crystal  case  functional  ionization potential [eV]
scheelite-type AgReO<sub>4</sub>  (001) surface, 11.3 Å thick film  HSE06@PBE  8.43